Calculated properties

DFT (r2SCAN) gives the point defect Ge_As (next to 4 Ga) in InGa2As3 (indium gallium arsenide) (space group P31m) (1 in 18) a length of lattice vector a of 7.095 Å, a unit-cell parameter c of 6.762 Å, a mean dopant-site bond length (CN = 4) of 2.447 Å and an atomic volume change ΔΩ/Ω_0 of -0.013 %. DFT (r2SCAN) predicts that a 2D sheet of In2SSeTe has a length of lattice vector a of 4.043 Å, a b-axis lattice constant of 4.062 Å and a vertical distance between the top and bottom atoms of 6.812 Å. r2SCAN+SOC predicts that the point defect Ir_Ti in Ti3Pt intermetallic (space group Pm-3n) (1 in 24) has an electronic density of states near the Fermi level (within about 0.4 eV) of 1.014 states/eV per atom. DFT (LDA) predicts that a (10-10) slab of Zr3Pt2AuAl3 intermetallic (space group P-62m) (17.7 Å film) has a calculated VBM–CBM gap of 0.00 eV. r2SCAN+D3(BJ) predicts that BaSbSe2F (space group P21/c) has a mean interlayer d-spacing of 14.31 Å. DFT (r2SCAN) gives a (010) slab of CaTi2N3 (calcium titanium nitride) (space group Immm) (4.1 Å film) an E_vac − E_F of 2.18 eV. DFT-PBEsol gives Zr3Pd4P2As2 (space group I-42m) an orientationally averaged effective hole mass (harmonic average) of 0.356 m₀. DFT (r2SCAN) gives Rb2SrZn2Se4 (rubidium strontium zinc selenide) (space group C2/m) a m_e* of 0.24 m₀. r2SCAN+D3(BJ) gives NbMoS3Se (space group P1) a length of lattice vector a of 3.295 Å, a b-axis lattice constant of 5.704 Å and a unit-cell parameter c of 6.387 Å. HSE12s predicts that the (010) surface of RbHS (space group P21/m) (10.1 Å film) has a calculated VBM–CBM gap of 3.92 eV. vdW-DF3-opt1 predicts that the point defect V_Y⁰ (16-fold site) in Y3Cu7Zn2 intermetallic (space group C2/m) (36-atom cell, from the pure elements) (remark: doubtful: it includes the strain energy of another functional's geometry) has a formation enthalpy of 1.78 eV. DFT-PBEsol gives LiF2H (space group R-3m) a formation energy of -2.41 eV per atom. Experiment gives it a formation enthalpy of -225.22 kcal/mol (298 K). hybrid DFT (HSE06) predicts that Tl2MnCl2Br4 (space group I4/mmm) has a max. atomic spin moment m_s of 3.389 μ_B. hybrid DFT (HSE06) predicts that a neutral As interstitial in Sr2AsCl (space group R-3m) (28-atom cell) has a calculated largest energy gap near the Fermi level of 1.343 eV, a calculated energy separation between the highest filled and lowest empty states of 0.533 eV, a total spin magnetic moment of the cell of 1 μ_B and a max. atomic spin moment m_s of 0.206 μ_B. hybrid DFT (HSE06) gives B substituting for C (site 1 of 3) in TiHfCN (space group P4mm) (1 in 12) an electronic density of states near the Fermi level (within about 0.4 eV) of 0.219 states/eV per atom. hybrid DFT (HSE06) gives a (11-20) slab of SnGe4S2Te3 (space group R3m) (4.1 Å film) a calculated E_g^dir of 1.500 eV. DFT-PBEsol predicts that Ir substituting for Te in TeO3 (space group R-3c) (1 in 8) has a substitutional energy of 2.20 eV. DFT (r2SCAN) predicts that a neutral Ti-on-Au antisite in Ti6PtAu (space group Pm-3) (32-atom cell) has an average outward displacement of the defect's nearest neighbors of 0.014 Å and a maximum host-atom displacement Δr_max of 0.030 Å. DFT (r2SCAN) predicts that Co substituting for Al (site 1 of 2) in D022 TiAl3 (space group I4/mmm) (1 in 27) has a substitutional energy of 1.19 eV. GAM gives the (110) surface of RuPdAs (space group F-43m) (10.1 Å film) an electronic density of states near the Fermi level (within about 0.2 eV) of 0.649 states/eV per atom. DFT-PBEsol gives Hf5Nb4C6 (hafnium niobium carbide) (space group P1) a calculated VBM–CBM gap of 0.00 eV. r2SCAN+D3(BJ)-ATM gives the point defect N_i⁰ in Zr6RhAs2 (zirconium rhodium arsenide) (space group P31m) (27-atom cell, from the pure elements) a formation enthalpy of -1.73 eV. DFT (r2SCAN) gives the point defect Co_Rh⁰ in RuRhCo intermetallic (space group I4mm) (27-atom cell, from the pure elements) a formation enthalpy of 0.41 eV. DFT-PBEsol gives the point defect As_Cu in tetragonal SrCuO2 (1 in 8) (remark: doubtful) a substitutional energy of -0.77 eV. DFT-PBEsol gives AgInHfS4 (silver indium hafnium sulfide) (space group Imma) a calculated largest energy gap near the Fermi level of 0.530 eV and a calculated energy separation between the highest filled and lowest empty states of 0.530 eV. DD-PBE0 predicts that the point defect Cr_V in HfVF6 (hafnium vanadium fluoride) (space group Fm-3m) (1 in 4) has a calculated energy separation between the highest filled and lowest empty states of 5.819 eV, a total spin magnetic moment of the cell of 13 μ_B and a max. atomic spin moment m_s of 3.736 μ_B. PET-OMat-S (machine-learned potential) predicts that a (11-20) slab of YAgS2 (yttrium silver sulfide) (space group P3m1) (8.0 Å film) has an E_surf of 0.50 J/m². DFT (r2SCAN) gives Ga substituting for Ge (site 1 of 2) in SrLaRu2Ge2 (space group P4mm) (1 in 8) a substitutional energy of 0.42 eV. DFT (r2SCAN) gives FeNi5Ga2 intermetallic (space group I4/mmm) a net magnetic moment μ of 0.61 Bohr magnetons per atom. PET-OMat-S (machine-learned potential) gives V6CrOs3Ru2 intermetallic (space group Immm) an incompressibility of 255 GPa. hybrid DFT (HSE06) predicts that a (11-20) slab of CuInSn intermetallic (space group R-3m) (6.7 Å film) has an E_vac − E_F of 4.25 eV. SCAN+rVV10 gives a (100) slab of CaPdBN (space group P4/nmm) (9.3 Å film) a valence band maximum below the vacuum level of 3.19 eV.